{"compound": "B2 Cr2 Ni1", "space_group": "Immm", "method": "hybrid DFT (HSE06)", "remark": "doubtful: it includes the strain energy of another functional's geometry", "energy of formation [eV per atom]": 0.07}